Simulation summary

Compound & Symmetry & System & Functional & Result & lab value \\
\hline
GeHgTe4Zn & No. 82 & temperature: 300 & Boltzmann equation in PET-MAD, on a structure that the potential relaxed and DFT didn't & mean lattice thermal conductivity at 300 K by the Boltzmann equation in a learned potential 1.66 W/(m K); lattice thermal conductivity in its best direction at 300 K by the Boltzmann equation in a learned potential 1.78 W/(m K); lattice thermal conductivity in its worst direction at 300 K by the Boltzmann equation in a learned potential 1.60 W/(m K); ratio of the best direction's lattice thermal conductivity to the worst's at 300 K by the Boltzmann equation in a learned potential 1.11; mean lattice thermal conductivity with one isotope of each element at 300 K by the Boltzmann equation in a learned potential 1.68 W/(m K); mean width of the phonons, as a share of their frequency, at 300 K by the Boltzmann equation in a learned potential 1.95 % & - \\
Na2O2Pt & No. 71 & temperature: 300 & Boltzmann equation in PET-MAD, on a structure that the potential relaxed and DFT didn't & mean lattice thermal conductivity at 300 K by the Boltzmann equation in a learned potential 17.64 W/(m K); lattice thermal conductivity in its best direction at 300 K by the Boltzmann equation in a learned potential 38.09 W/(m K); lattice thermal conductivity in its worst direction at 300 K by the Boltzmann equation in a learned potential 5.63 W/(m K); ratio of the best direction's lattice thermal conductivity to the worst's at 300 K by the Boltzmann equation in a learned potential 6.77; mean lattice thermal conductivity with one isotope of each element at 300 K by the Boltzmann equation in a learned potential 17.72 W/(m K); mean width of the phonons, as a share of their frequency, at 300 K by the Boltzmann equation in a learned potential 1.48 % & - \\
zinc tin nitride & No. 26 & temperature: 300 & Boltzmann equation in PET-MAD, on a structure that the potential relaxed and DFT didn't & mean lattice thermal conductivity at 300 K by the Boltzmann equation in a learned potential 54.52 W/(m K); lattice thermal conductivity in its best direction at 300 K by the Boltzmann equation in a learned potential 60.23 W/(m K); lattice thermal conductivity in its worst direction at 300 K by the Boltzmann equation in a learned potential 47.89 W/(m K); ratio of the best direction's lattice thermal conductivity to the worst's at 300 K by the Boltzmann equation in a learned potential 1.26; mean lattice thermal conductivity with one isotope of each element at 300 K by the Boltzmann equation in a learned potential 63.41 W/(m K); mean width of the phonons, as a share of their frequency, at 300 K by the Boltzmann equation in a learned potential 0.46 % & - \\
ordered Cd0.2Zn0.8O & No. 115 & temperature: 300 & Boltzmann equation in PET-MAD, on a structure that the potential relaxed and DFT didn't & mean lattice thermal conductivity at 300 K by the Boltzmann equation in a learned potential 17.18 W/(m K); lattice thermal conductivity in its best direction at 300 K by the Boltzmann equation in a learned potential 20.88 W/(m K); lattice thermal conductivity in its worst direction at 300 K by the Boltzmann equation in a learned potential 9.79 W/(m K); ratio of the best direction's lattice thermal conductivity to the worst's at 300 K by the Boltzmann equation in a learned potential 2.13; mean lattice thermal conductivity with one isotope of each element at 300 K by the Boltzmann equation in a learned potential 18.61 W/(m K); mean width of the phonons, as a share of their frequency, at 300 K by the Boltzmann equation in a learned potential 0.85 % & - \\
TlNdTe2 & P63/mmc & temperature: 300 & Boltzmann equation in PET-OMat, on a structure that the potential relaxed and DFT didn't & mean lattice thermal conductivity at 300 K by the Boltzmann equation in a learned potential 0.64 W/(m K); lattice thermal conductivity in its best direction at 300 K by the Boltzmann equation in a learned potential 0.74 W/(m K); lattice thermal conductivity in its worst direction at 300 K by the Boltzmann equation in a learned potential 0.43 W/(m K); ratio of the best direction's lattice thermal conductivity to the worst's at 300 K by the Boltzmann equation in a learned potential 1.73; mean lattice thermal conductivity with one isotope of each element at 300 K by the Boltzmann equation in a learned potential 0.64 W/(m K); mean width of the phonons, as a share of their frequency, at 300 K by the Boltzmann equation in a learned potential 4.78 % & - \\
ruthenium ditelluride & No. 58 & temperature: 300, grain: 50 & Boltzmann equation in PET-MAD, on a structure that the potential relaxed and DFT didn't & mean lattice thermal conductivity at 300 K by the Boltzmann equation in a learned potential 19.16 W/(m K); lattice thermal conductivity in its best direction at 300 K by the Boltzmann equation in a learned potential 21.75 W/(m K); lattice thermal conductivity in its worst direction at 300 K by the Boltzmann equation in a learned potential 17.74 W/(m K); ratio of the best direction's lattice thermal conductivity to the worst's at 300 K by the Boltzmann equation in a learned potential 1.23; mean lattice thermal conductivity with one isotope of each element at 300 K by the Boltzmann equation in a learned potential 21.37 W/(m K); mean width of the phonons, as a share of their frequency, at 300 K by the Boltzmann equation in a learned potential 0.28 % & - \\
MgO6SrTeZn & No. 147 & temperature: 300 & Boltzmann equation in PET-MAD, on a structure that the potential relaxed and DFT didn't & mean lattice thermal conductivity at 300 K by the Boltzmann equation in a learned potential 3.15 W/(m K); lattice thermal conductivity in its best direction at 300 K by the Boltzmann equation in a learned potential 3.68 W/(m K); lattice thermal conductivity in its worst direction at 300 K by the Boltzmann equation in a learned potential 2.10 W/(m K); ratio of the best direction's lattice thermal conductivity to the worst's at 300 K by the Boltzmann equation in a learned potential 1.75; mean lattice thermal conductivity with one isotope of each element at 300 K by the Boltzmann equation in a learned potential 3.19 W/(m K); mean width of the phonons, as a share of their frequency, at 300 K by the Boltzmann equation in a learned potential 2.96 % & - \\
CsCuO & No. 63 & temperature: 300 & Boltzmann equation in PET-MAD, on a structure that the potential relaxed and DFT didn't & mean lattice thermal conductivity at 300 K by the Boltzmann equation in a learned potential 1.09 W/(m K); lattice thermal conductivity in its best direction at 300 K by the Boltzmann equation in a learned potential 1.94 W/(m K); lattice thermal conductivity in its worst direction at 300 K by the Boltzmann equation in a learned potential 0.52 W/(m K); ratio of the best direction's lattice thermal conductivity to the worst's at 300 K by the Boltzmann equation in a learned potential 3.72; mean lattice thermal conductivity with one isotope of each element at 300 K by the Boltzmann equation in a learned potential 1.10 W/(m K); mean width of the phonons, as a share of their frequency, at 300 K by the Boltzmann equation in a learned potential 7.16 % & - \\
Y2O2S & P63/mmc & temperature: 300 & Boltzmann equation in PET-MAD, on a structure that the potential relaxed and DFT didn't & mean lattice thermal conductivity at 300 K by the Boltzmann equation in a learned potential 12.84 W/(m K); lattice thermal conductivity in its best direction at 300 K by the Boltzmann equation in a learned potential 14.62 W/(m K); lattice thermal conductivity in its worst direction at 300 K by the Boltzmann equation in a learned potential 9.29 W/(m K); ratio of the best direction's lattice thermal conductivity to the worst's at 300 K by the Boltzmann equation in a learned potential 1.57; mean lattice thermal conductivity with one isotope of each element at 300 K by the Boltzmann equation in a learned potential 12.95 W/(m K); mean width of the phonons, as a share of their frequency, at 300 K by the Boltzmann equation in a learned potential 1.12 % & - \\
In2AsP & P-4m2 & temperature: 300 & Boltzmann equation in PET-MAD, on a structure that the potential relaxed and DFT didn't & mean lattice thermal conductivity at 300 K by the Boltzmann equation in a learned potential 38.35 W/(m K); lattice thermal conductivity in its best direction at 300 K by the Boltzmann equation in a learned potential 39.26 W/(m K); lattice thermal conductivity in its worst direction at 300 K by the Boltzmann equation in a learned potential 36.52 W/(m K); ratio of the best direction's lattice thermal conductivity to the worst's at 300 K by the Boltzmann equation in a learned potential 1.07; mean lattice thermal conductivity with one isotope of each element at 300 K by the Boltzmann equation in a learned potential 38.42 W/(m K); mean width of the phonons, as a share of their frequency, at 300 K by the Boltzmann equation in a learned potential 0.98 % & - \\
Cs2CuCdGaS4 & Cc & temperature: 300 & Boltzmann equation in PET-MAD, on a structure that the potential relaxed and DFT didn't & mean lattice thermal conductivity at 300 K by the Boltzmann equation in a learned potential 0.40 W/(m K); lattice thermal conductivity in its best direction at 300 K by the Boltzmann equation in a learned potential 0.45 W/(m K); lattice thermal conductivity in its worst direction at 300 K by the Boltzmann equation in a learned potential 0.32 W/(m K); ratio of the best direction's lattice thermal conductivity to the worst's at 300 K by the Boltzmann equation in a learned potential 1.39; mean lattice thermal conductivity with one isotope of each element at 300 K by the Boltzmann equation in a learned potential 0.40 W/(m K); mean width of the phonons, as a share of their frequency, at 300 K by the Boltzmann equation in a learned potential 6.68 % & - \\
N3WY & No. 61 & temperature: 300 & Boltzmann equation in PET-MAD, on a structure that the potential relaxed and DFT didn't & mean lattice thermal conductivity at 300 K by the Boltzmann equation in a learned potential 3.32 W/(m K); lattice thermal conductivity in its best direction at 300 K by the Boltzmann equation in a learned potential 5.86 W/(m K); lattice thermal conductivity in its worst direction at 300 K by the Boltzmann equation in a learned potential 1.84 W/(m K); ratio of the best direction's lattice thermal conductivity to the worst's at 300 K by the Boltzmann equation in a learned potential 3.19; mean lattice thermal conductivity with one isotope of each element at 300 K by the Boltzmann equation in a learned potential 3.33 W/(m K); mean width of the phonons, as a share of their frequency, at 300 K by the Boltzmann equation in a learned potential 1.90 % & - \\
CuLaO2 & No. 166 & temperature: 300 & Boltzmann equation in PET-MAD, on a structure that the potential relaxed and DFT didn't & mean lattice thermal conductivity at 300 K by the Boltzmann equation in a learned potential 14.70 W/(m K); lattice thermal conductivity in its best direction at 300 K by the Boltzmann equation in a learned potential 16.01 W/(m K); lattice thermal conductivity in its worst direction at 300 K by the Boltzmann equation in a learned potential 14.05 W/(m K); ratio of the best direction's lattice thermal conductivity to the worst's at 300 K by the Boltzmann equation in a learned potential 1.14; mean lattice thermal conductivity with one isotope of each element at 300 K by the Boltzmann equation in a learned potential 14.75 W/(m K); mean width of the phonons, as a share of their frequency, at 300 K by the Boltzmann equation in a learned potential 2.64 % & - \\
AlLiSiTe4 & No. 16 & temperature: 300 & Boltzmann equation in PET-MAD, on a structure that the potential relaxed and DFT didn't & mean lattice thermal conductivity at 300 K by the Boltzmann equation in a learned potential 5.92 W/(m K); lattice thermal conductivity in its best direction at 300 K by the Boltzmann equation in a learned potential 8.35 W/(m K); lattice thermal conductivity in its worst direction at 300 K by the Boltzmann equation in a learned potential 1.52 W/(m K); ratio of the best direction's lattice thermal conductivity to the worst's at 300 K by the Boltzmann equation in a learned potential 5.50; mean lattice thermal conductivity with one isotope of each element at 300 K by the Boltzmann equation in a learned potential 6.16 W/(m K); mean width of the phonons, as a share of their frequency, at 300 K by the Boltzmann equation in a learned potential 0.80 % & - \\
Mg2N3V & No. 44 & temperature: 300 & Boltzmann equation in PET-MAD, on a structure that the potential relaxed and DFT didn't & mean lattice thermal conductivity at 300 K by the Boltzmann equation in a learned potential 57.63 W/(m K); lattice thermal conductivity in its best direction at 300 K by the Boltzmann equation in a learned potential 71.14 W/(m K); lattice thermal conductivity in its worst direction at 300 K by the Boltzmann equation in a learned potential 49.98 W/(m K); ratio of the best direction's lattice thermal conductivity to the worst's at 300 K by the Boltzmann equation in a learned potential 1.42; mean lattice thermal conductivity with one isotope of each element at 300 K by the Boltzmann equation in a learned potential 60.66 W/(m K); mean width of the phonons, as a share of their frequency, at 300 K by the Boltzmann equation in a learned potential 0.47 % & - \\
Li2WN2 & P63/mmc & temperature: 300 & Boltzmann equation in PET-MAD, on a structure that the potential relaxed and DFT didn't & mean lattice thermal conductivity at 300 K by the Boltzmann equation in a learned potential 63.12 W/(m K); lattice thermal conductivity in its best direction at 300 K by the Boltzmann equation in a learned potential 88.07 W/(m K); lattice thermal conductivity in its worst direction at 300 K by the Boltzmann equation in a learned potential 13.21 W/(m K); ratio of the best direction's lattice thermal conductivity to the worst's at 300 K by the Boltzmann equation in a learned potential 6.67; mean lattice thermal conductivity with one isotope of each element at 300 K by the Boltzmann equation in a learned potential 66.71 W/(m K); mean width of the phonons, as a share of their frequency, at 300 K by the Boltzmann equation in a learned potential 0.32 % & - \\
cesium stannate & No. 64 & temperature: 300 & Boltzmann equation in PET-MAD, on a structure that the potential relaxed and DFT didn't & mean lattice thermal conductivity at 300 K by the Boltzmann equation in a learned potential 0.73 W/(m K); lattice thermal conductivity in its best direction at 300 K by the Boltzmann equation in a learned potential 1.04 W/(m K); lattice thermal conductivity in its worst direction at 300 K by the Boltzmann equation in a learned potential 0.51 W/(m K); ratio of the best direction's lattice thermal conductivity to the worst's at 300 K by the Boltzmann equation in a learned potential 2.03; mean lattice thermal conductivity with one isotope of each element at 300 K by the Boltzmann equation in a learned potential 0.73 W/(m K); mean width of the phonons, as a share of their frequency, at 300 K by the Boltzmann equation in a learned potential 6.92 % & - \\
O4Sc2Zn & No. 227 & temperature: 300 & Boltzmann equation in PET-MAD, on a structure that the potential relaxed and DFT didn't & mean lattice thermal conductivity at 300 K by the Boltzmann equation in a learned potential 13.81 W/(m K); lattice thermal conductivity in its best direction at 300 K by the Boltzmann equation in a learned potential 13.81 W/(m K); lattice thermal conductivity in its worst direction at 300 K by the Boltzmann equation in a learned potential 13.81 W/(m K); ratio of the best direction's lattice thermal conductivity to the worst's at 300 K by the Boltzmann equation in a learned potential 1.00; mean lattice thermal conductivity with one isotope of each element at 300 K by the Boltzmann equation in a learned potential 13.96 W/(m K); mean width of the phonons, as a share of their frequency, at 300 K by the Boltzmann equation in a learned potential 1.88 % & - \\
NaTl6In7S14 & R-3 & temperature: 300 & Boltzmann equation in PET-MAD, on a structure that the potential relaxed and DFT didn't & mean lattice thermal conductivity at 300 K by the Boltzmann equation in a learned potential 0.92 W/(m K); lattice thermal conductivity in its best direction at 300 K by the Boltzmann equation in a learned potential 1.03 W/(m K); lattice thermal conductivity in its worst direction at 300 K by the Boltzmann equation in a learned potential 0.71 W/(m K); ratio of the best direction's lattice thermal conductivity to the worst's at 300 K by the Boltzmann equation in a learned potential 1.44; mean lattice thermal conductivity with one isotope of each element at 300 K by the Boltzmann equation in a learned potential 0.92 W/(m K); mean width of the phonons, as a share of their frequency, at 300 K by the Boltzmann equation in a learned potential 6.55 % & - \\
Ag2SnTe4Zn & No. 82 & temperature: 300 & Boltzmann equation in PET-MAD, on a structure that the potential relaxed and DFT didn't & mean lattice thermal conductivity at 300 K by the Boltzmann equation in a learned potential 1.88 W/(m K); lattice thermal conductivity in its best direction at 300 K by the Boltzmann equation in a learned potential 1.91 W/(m K); lattice thermal conductivity in its worst direction at 300 K by the Boltzmann equation in a learned potential 1.86 W/(m K); ratio of the best direction's lattice thermal conductivity to the worst's at 300 K by the Boltzmann equation in a learned potential 1.03; mean lattice thermal conductivity with one isotope of each element at 300 K by the Boltzmann equation in a learned potential 1.89 W/(m K); mean width of the phonons, as a share of their frequency, at 300 K by the Boltzmann equation in a learned potential 3.16 % & - \\
Na4O5W & No. 2 & temperature: 300 & Boltzmann equation in PET-MAD, on a structure that the potential relaxed and DFT didn't & mean lattice thermal conductivity at 300 K by the Boltzmann equation in a learned potential 2.03 W/(m K); mean lattice thermal conductivity with one isotope of each element at 300 K by the Boltzmann equation in a learned potential 2.04 W/(m K); mean width of the phonons, as a share of their frequency, at 300 K by the Boltzmann equation in a learned potential 4.78 %; share of the lattice thermal conductivity that is tunnelling between modes at 300 K by the Boltzmann equation in a learned potential 22.01 %; share of the heat-carrying phonons' scattering that is by four-phonon collisions at 300 K by the Boltzmann equation in a learned potential 10.5 %; free path beyond which half of the heat is carried at 300 K by the Boltzmann equation in a learned potential 11.4 nm & - \\
HfO6Te2 & No. 14 & temperature: 300 & Boltzmann equation in PET-MAD, on a structure that the potential relaxed and DFT didn't & mean lattice thermal conductivity at 300 K by the Boltzmann equation in a learned potential 1.16 W/(m K); lattice thermal conductivity in its best direction at 300 K by the Boltzmann equation in a learned potential 1.39 W/(m K); lattice thermal conductivity in its worst direction at 300 K by the Boltzmann equation in a learned potential 0.78 W/(m K); ratio of the best direction's lattice thermal conductivity to the worst's at 300 K by the Boltzmann equation in a learned potential 1.77; mean lattice thermal conductivity with one isotope of each element at 300 K by the Boltzmann equation in a learned potential 1.16 W/(m K); mean width of the phonons, as a share of their frequency, at 300 K by the Boltzmann equation in a learned potential 5.00 % & - \\
calcium tin oxide & No. 148 & temperature: 300 & Boltzmann equation in PET-MAD, on a structure that the potential relaxed and DFT didn't & mean lattice thermal conductivity at 300 K by the Boltzmann equation in a learned potential 11.65 W/(m K); lattice thermal conductivity in its best direction at 300 K by the Boltzmann equation in a learned potential 12.78 W/(m K); lattice thermal conductivity in its worst direction at 300 K by the Boltzmann equation in a learned potential 9.38 W/(m K); ratio of the best direction's lattice thermal conductivity to the worst's at 300 K by the Boltzmann equation in a learned potential 1.36; mean lattice thermal conductivity with one isotope of each element at 300 K by the Boltzmann equation in a learned potential 11.83 W/(m K); mean width of the phonons, as a share of their frequency, at 300 K by the Boltzmann equation in a learned potential 1.52 % & CaSnO3 (Pnma): thermal conductivity 0.0327 W/(cm K), or 3.27 W/(m K) (318.7 K, specimen density 5.08 g/cm3, 0.57% water absorption) \\
MgNiO3 & No. 148 & temperature: 300 & Boltzmann equation in PET-MAD, on a structure that the potential relaxed and DFT didn't & mean lattice thermal conductivity at 300 K by the Boltzmann equation in a learned potential 23.45 W/(m K); lattice thermal conductivity in its best direction at 300 K by the Boltzmann equation in a learned potential 25.85 W/(m K); lattice thermal conductivity in its worst direction at 300 K by the Boltzmann equation in a learned potential 18.64 W/(m K); ratio of the best direction's lattice thermal conductivity to the worst's at 300 K by the Boltzmann equation in a learned potential 1.39; mean lattice thermal conductivity with one isotope of each element at 300 K by the Boltzmann equation in a learned potential 24.10 W/(m K); mean width of the phonons, as a share of their frequency, at 300 K by the Boltzmann equation in a learned potential 0.74 % & - \\
MgNiO2 & No. 123 & temperature: 300 & Boltzmann equation in PET-OMat, on a structure that the potential relaxed and DFT didn't & mean lattice thermal conductivity at 300 K by the Boltzmann equation in a learned potential 23.41 W/(m K); lattice thermal conductivity in its best direction at 300 K by the Boltzmann equation in a learned potential 23.90 W/(m K); lattice thermal conductivity in its worst direction at 300 K by the Boltzmann equation in a learned potential 22.43 W/(m K); ratio of the best direction's lattice thermal conductivity to the worst's at 300 K by the Boltzmann equation in a learned potential 1.07; mean lattice thermal conductivity with one isotope of each element at 300 K by the Boltzmann equation in a learned potential 24.17 W/(m K); mean width of the phonons, as a share of their frequency, at 300 K by the Boltzmann equation in a learned potential 1.50 % & - \\
ISbZn2 & No. 33 & temperature: 300 & Boltzmann equation in PET-MAD, on a structure that the potential relaxed and DFT didn't & mean lattice thermal conductivity at 300 K by the Boltzmann equation in a learned potential 0.64 W/(m K); lattice thermal conductivity in its best direction at 300 K by the Boltzmann equation in a learned potential 0.71 W/(m K); lattice thermal conductivity in its worst direction at 300 K by the Boltzmann equation in a learned potential 0.59 W/(m K); ratio of the best direction's lattice thermal conductivity to the worst's at 300 K by the Boltzmann equation in a learned potential 1.19; mean lattice thermal conductivity with one isotope of each element at 300 K by the Boltzmann equation in a learned potential 0.65 W/(m K); mean width of the phonons, as a share of their frequency, at 300 K by the Boltzmann equation in a learned potential 7.10 % & - \\
AsGa2Li2P3Zn2 & No. 115 & temperature: 300 & Boltzmann equation in PET-MAD, on a structure that the potential relaxed and DFT didn't & mean lattice thermal conductivity at 300 K by the Boltzmann equation in a learned potential 9.40 W/(m K); lattice thermal conductivity in its best direction at 300 K by the Boltzmann equation in a learned potential 10.10 W/(m K); lattice thermal conductivity in its worst direction at 300 K by the Boltzmann equation in a learned potential 7.99 W/(m K); ratio of the best direction's lattice thermal conductivity to the worst's at 300 K by the Boltzmann equation in a learned potential 1.26; mean lattice thermal conductivity with one isotope of each element at 300 K by the Boltzmann equation in a learned potential 9.55 W/(m K); mean width of the phonons, as a share of their frequency, at 300 K by the Boltzmann equation in a learned potential 1.76 % & - \\
LiO2Rh & No. 166 & temperature: 300 & Boltzmann equation in PET-MAD, on a structure that the potential relaxed and DFT didn't & mean lattice thermal conductivity at 300 K by the Boltzmann equation in a learned potential 6.14 W/(m K); lattice thermal conductivity in its best direction at 300 K by the Boltzmann equation in a learned potential 7.73 W/(m K); lattice thermal conductivity in its worst direction at 300 K by the Boltzmann equation in a learned potential 2.97 W/(m K); ratio of the best direction's lattice thermal conductivity to the worst's at 300 K by the Boltzmann equation in a learned potential 2.60; mean lattice thermal conductivity with one isotope of each element at 300 K by the Boltzmann equation in a learned potential 6.16 W/(m K); mean width of the phonons, as a share of their frequency, at 300 K by the Boltzmann equation in a learned potential 6.63 % & - \\
In2LiPTe2 & No. 119 & temperature: 300 & Boltzmann equation in PET-MAD, on a structure that the potential relaxed and DFT didn't & mean lattice thermal conductivity at 300 K by the Boltzmann equation in a learned potential 8.47 W/(m K); lattice thermal conductivity in its best direction at 300 K by the Boltzmann equation in a learned potential 10.83 W/(m K); lattice thermal conductivity in its worst direction at 300 K by the Boltzmann equation in a learned potential 3.75 W/(m K); ratio of the best direction's lattice thermal conductivity to the worst's at 300 K by the Boltzmann equation in a learned potential 2.89; mean lattice thermal conductivity with one isotope of each element at 300 K by the Boltzmann equation in a learned potential 8.73 W/(m K); mean width of the phonons, as a share of their frequency, at 300 K by the Boltzmann equation in a learned potential 1.08 % & - \\
MgHgZnP2 & I41/acd & temperature: 300 & Boltzmann equation in PET-MAD, on a structure that the potential relaxed and DFT didn't & mean lattice thermal conductivity at 300 K by the Boltzmann equation in a learned potential 0.41 W/(m K); lattice thermal conductivity in its best direction at 300 K by the Boltzmann equation in a learned potential 0.41 W/(m K); lattice thermal conductivity in its worst direction at 300 K by the Boltzmann equation in a learned potential 0.40 W/(m K); ratio of the best direction's lattice thermal conductivity to the worst's at 300 K by the Boltzmann equation in a learned potential 1.02; mean lattice thermal conductivity with one isotope of each element at 300 K by the Boltzmann equation in a learned potential 0.41 W/(m K); mean width of the phonons, as a share of their frequency, at 300 K by the Boltzmann equation in a learned potential 5.81 % & - \\
Be3PoTe2 & No. 119 & temperature: 300 & Boltzmann equation in PET-MAD, on a structure that the potential relaxed and DFT didn't & mean lattice thermal conductivity at 300 K by the Boltzmann equation in a learned potential 37.50 W/(m K); lattice thermal conductivity in its best direction at 300 K by the Boltzmann equation in a learned potential 43.00 W/(m K); lattice thermal conductivity in its worst direction at 300 K by the Boltzmann equation in a learned potential 26.50 W/(m K); ratio of the best direction's lattice thermal conductivity to the worst's at 300 K by the Boltzmann equation in a learned potential 1.62; mean lattice thermal conductivity with one isotope of each element at 300 K by the Boltzmann equation in a learned potential 46.90 W/(m K); mean width of the phonons, as a share of their frequency, at 300 K by the Boltzmann equation in a learned potential 0.41 % & - \\
KNaNb2O4 & P-3m1 & temperature: 300 & Boltzmann equation in PET-MAD, on a structure that the potential relaxed and DFT didn't & mean lattice thermal conductivity at 300 K by the Boltzmann equation in a learned potential 24.72 W/(m K); lattice thermal conductivity in its best direction at 300 K by the Boltzmann equation in a learned potential 33.70 W/(m K); lattice thermal conductivity in its worst direction at 300 K by the Boltzmann equation in a learned potential 6.78 W/(m K); ratio of the best direction's lattice thermal conductivity to the worst's at 300 K by the Boltzmann equation in a learned potential 4.97; mean lattice thermal conductivity with one isotope of each element at 300 K by the Boltzmann equation in a learned potential 25.07 W/(m K); mean width of the phonons, as a share of their frequency, at 300 K by the Boltzmann equation in a learned potential 0.79 % & - \\